Computed values

Q: What does HISS give for a freestanding sheet of CuF3?
A: The electron affinity is 8.1 eV.

Task: estimate the PBEsol+D3(BJ) result for the BeZnTe2 (11-20) surface (P3m1) (8.2 Å slab).
Answer: electron affinity 3.3 eV

Q: What does DFT (PBEsol) give for a freestanding sheet of ZrPtSSe3 (remark: doubtful)?
A: The electron affinity is 4.7 eV.

Task: estimate the hybrid DFT (HSE06) result for the Ag5F4Br (1 0 0) surface (I4/m) (3.9 Å slab).
Answer: electron affinity 3.8 eV

Task: estimate the hybrid DFT (HSE06) result for the HgZnSeTe (1 0 0) surface (Pmn21) (6.4 Å slab).
Answer: electron affinity 3.8 eV

Task: estimate the DFT (PBEsol) result for the (110) surface of CsPdCl3 (Ibam) (8.3 Å film).
Answer: electron affinity 4.2 eV

Task: estimate the BEEF-vdW result for the (010) surface of BaAu2VSe4 (I222) (7.8 Å film).
Answer: electron affinity 5.0 eV

Task: estimate the DFT (r2SCAN) result for the CdAs2 (0 0 1) surface (P41212) (15.4 Å slab).
Answer: electron affinity 3.4 eV

Task: estimate the hybrid DFT (HSE06) result for a freestanding sheet of HfZrS2Se2.
Answer: electron affinity 5.0 eV

Task: estimate the HISS result for the Cu2InAlTe4 (1 0 0) surface (I-42m) (6.1 Å slab).
Answer: electron affinity 3.5 eV

Task: estimate the DFT (PBEsol) result for the ordered Cd0.6Hg0.4Se (11-20) surface (R3m) (6.5 Å slab).
Answer: electron affinity 4.4 eV

Task: estimate the AM05 result for the (100) surface of LuAgTe2 (P-421m) (10.3 Å film).
Answer: electron affinity 4.5 eV

Task: estimate the DFT (r2SCAN) result for the InGaTe3 (0 0 1) surface (P21/c) (16.6 Å slab).
Answer: electron affinity 4.3 eV

Task: estimate the r²SCAN+D3(BJ) result for a freestanding sheet of InGaSeTe (P63mc) (3 layers thick) (remark: doubtful).
Answer: electron affinity 4.9 eV

Task: estimate the r²SCAN+rVV10 result for the Mg2GeSiO6 (0 1 0) surface (P21/c) (5.0 Å slab).
Answer: electron affinity 3.0 eV

Task: estimate the BLYP+D3 result for the LiCl2 (1 0 0) surface (P-1) (14.0 Å slab).
Answer: electron affinity 4.1 eV

Task: estimate the DFT (r2SCAN) result for the Ti2FePtSb2 (1 1 0) surface (I-42d) (4.3 Å slab).
Answer: electron affinity 4.0 eV

Task: estimate the DFT-LDA result for the GaAl3N2P2 (0 1 0) surface (Cm) (5.2 Å slab).
Answer: electron affinity 4.1 eV

Task: estimate the HISS result for a freestanding sheet of CrSeBr.
Answer: electron affinity 5.2 eV

Task: estimate the DFT (r2SCAN) result for the FeSbTe (0 0 1) surface (P21/c) (11.7 Å slab).
Answer: electron affinity 4.7 eV

Q: What does r²SCAN+SOC give for the (100) surface of RbNaZnS2 (C2/c) (10.1 Å film)?
A: The electron affinity is 2.9 eV.

Q: What does DFT (PBEsol) give for the (11-20) surface of Cs3K2AuAs2 (R-3m) (8.9 Å film)?
A: The electron affinity is 2.2 eV.

Q: What does DFT (PBEsol) give for the (110) surface of RhAsS (P213) (8.1 Å film)?
A: The electron affinity is 4.5 eV.

Q: What does HLE17 give for the TbH2O2Cl (0 1 0) surface (P21/m) (3.6 Å slab) (remark: not the ground state; doubtful: the cells may differ in a second way, such as a distortion that only some of them made, so their differences needn't come from the stated change)?
A: The electron affinity is 6.9 eV.